With PET-MAD-S 1.6 (machine-learned potential), we obtain for a (11-20) slab of LiSrZnF6 (lithium strontium zinc fluoride) [P312] (10.3 Å thick film) a surface energy of 0.56 J m-2. With DFT (PBEsol), we obtain for a (100) slab of SrNi4P2 (strontium nickel phosphide) [Cmmm] (9.7 Å thick film) a surface energy of 1.50 J m-2. Calculations on the (100) surface of Pb4S3Se [Pmmn] (6.3 Å film) with PET-OMAD-S (machine-learned potential) yield a surface energy of 0.66 J m-2. Calculations on the (100) surface of VAu [P21/m] (10.9 Å film) with DFT (PBEsol) yield a surface energy of 1.64 J m-2. With DFT (PBEsol), we obtain for a (110) slab of CaZnP (calcium zinc phosphide) [C2/m] (14.9 Å thick film) a surface energy of 1.15 J m-2. Calculations on the (010) surface of K3Na2I5 [Immm] (10.3 Å film) with GAM (remark: doubtful: it includes the strain energy of another functional's geometry) yield a surface energy of 0.09 J m-2. Calculations on a (001) slab of Sc3Ag2Ga4 intermetallic [C2/m] (21.8 Å thick film) with HISS (remark: doubtful: it includes the strain energy of another functional's geometry) yield a surface energy of 1.17 J m-2. Calculations on the (11-20) surface of YZr3C2S2 [P3m1] (8.6 Å film) with DFT (r2SCAN) yield a surface energy of 2.07 J m-2. With optPBE-vdW, we obtain for the (11-20) surface of Cd3Zn2SSe4 [R3m] (8.3 Å film) (remark: doubtful: it includes the strain energy of another functional's geometry) a surface energy of 0.39 J m-2. Calculations on a (11-20) slab of SrCaAu2Ga2 intermetallic [P-3m1] (4.6 Å thick film) with DFT (r2SCAN) yield a surface energy of 0.87 J m-2. With SevenNet-0 (machine-learned potential), we obtain for a (11-20) slab of Mn4NiAuN2 (manganese nickel gold nitride) [P-6m2] (4.2 Å thick film) a surface energy of 1.09 J m-2. Calculations on the (010) surface of Zn4SSe3 [Cm] (7.9 Å film) with DFT (PBEsol) yield a surface energy of 0.42 J m-2. Calculations on the (101) surface of LaCr2P2 [I4/mmm] (7.1 Å film) with hybrid DFT (HSE06) (remark: doubtful: it includes the strain energy of another functional's geometry) yield a surface energy of 1.06 J m-2. Calculations on a (110) slab of Sr2PtH6 (strontium platinum hydride) [Cmce] (7.7 Å thick film) with DFT (PBEsol) yield a surface energy of 0.68 J m-2. Calculations on the (100) surface of MgZr2In [I4/mmm] (4.4 Å film) with DFT (r2SCAN) yield a surface energy of 1.43 J m-2. Calculations on an α-UO3(10-10) slab [P-3m1] (19.5 Å thick film) with DFT (r2SCAN) yield a surface energy of 0.73 J m-2.